r2SCAN+rVV10 predicts that bare SrO-terminated tetragonal SrTiO₃(001) after adsorption of 5.0 HBr per nm² (1.21 nm² surface cell) (remark: a rebuilt layer, which a real surface needn't reach; from a provisional projection) has a bond-averaged Br-Sr ICOHP for added Br atoms with Sr coordination number 3 of -1.01 eV and an average covalent bond order ICOBI between Br and Sr for newly added Br bonded to 3 Sr of 0.16.